Crystal, Symmetry, System, Theory, Result
AgBiZrS4, Imma, "(010) surface, ending in half a plane of Bi over S", r2SCAN, outward displacement of the outermost Bi atoms relative to the slab centre -0.11 Å
BiPd2O4, P-1, "(001) surface, ending in half a plane of Pd over BiO", r2SCAN, outward displacement of the outermost Pd atoms relative to the slab centre -0.06 Å
monoclinic Dy2O2(SO4), No. 15, "(310) face, top layer O, then 4 O", r2SCAN, outward displacement of the outermost O atoms relative to the slab centre -0.05 Å
(100)-oriented tetragonal BaMgBiF surface, No. 129, "top layer BaMgBiF, then BaMgBiF", r2SCAN+rVV10, outward displacement of the outermost Ba atoms relative to the slab centre -0.22 Å; outward displacement of the outermost Mg atoms relative to the slab centre -0.09 Å; outward displacement of the outermost Bi atoms relative to the slab centre 0.14 Å; outward displacement of the outermost F atoms relative to the slab centre -0.28 Å
(110)-oriented monoclinic BaPt2Sb2 surface, No. 12, "top layer Sb, then BaPtSb", r2SCAN, outward displacement of the outermost Sb atoms relative to the slab centre -0.02 Å
(111)-oriented B2 GdCu surface, -, "top layer a half-occupied layer of Cu, then Gd", r2SCAN, outward displacement of the outermost Cu atoms relative to the slab centre -0.49 Å
CH3O3PPb, R-3, "(11-20) surface, ending in H over half a plane of H and C", r2SCAN+rVV10, outward displacement of the outermost H atoms relative to the slab centre -0.12 Å
(010)-oriented orthorhombic Ba2In2O5 surface, No. 25, "top layer a half-occupied layer of InO2, then Ba", r2SCAN, outward displacement of the outermost In atoms relative to the slab centre -0.17 Å
(010)-oriented orthorhombic RbFeS2 surface, No. 71, "top layer S, then Rb2Fe2S2", r2SCAN+rVV10, outward displacement of the outermost S atoms relative to the slab centre -0.09 Å
(101)-oriented tetragonal Ca4Ir surface, No. 141, "top layer Ca, then Ca and 2 Ca", r2SCAN, outward displacement of the outermost Ca atoms relative to the slab centre 0.06 Å
chalcopyrite MgSnAs2, I-42d, "(101) surface, ending in half a plane of As over Mg, As and Sn", r2SCAN+rVV10, outward displacement of the outermost As atoms relative to the slab centre -0.35 Å
perovskite YTiO3, Pnma, "(100) surface, ending in 2 O over Y", r2SCAN, outward displacement of the outermost O atoms relative to the slab centre -0.22 Å
(101)-oriented tetragonal Ba2Zn surface, No. 139, "top layer a half-occupied layer of Zn, then Ba", r2SCAN+rVV10, outward displacement of the outermost Zn atoms relative to the slab centre -0.63 Å
(100)-oriented orthorhombic Sr2Ga2S5 surface, No. 61, "top layer a half-occupied layer of Sr2S2, then Ga, S, S, Ga, S, Sr2S2, S, Ga, S, S, Ga, Sr2S2 and Ga", r2SCAN, outward displacement of the outermost S atoms relative to the slab centre 0.01 Å; outward displacement of the outermost Sr atoms relative to the slab centre -0.17 Å
(10-1)-oriented monoclinic Ca5CoO6 surface, No. 12, "top layer Ca5CoO6, then Ca5CoO6", r2SCAN+U, outward displacement of the outermost O atoms relative to the slab centre -0.05 Å; outward displacement of the outermost Ca atoms relative to the slab centre 0.01 Å; outward displacement of the outermost Co atoms relative to the slab centre -0.24 Å
(101)-oriented tetragonal BiIn3Te2 surface, No. 139, "top layer a half-occupied layer of Bi, then In", r2SCAN+rVV10, outward displacement of the outermost Bi atoms relative to the slab centre 0.09 Å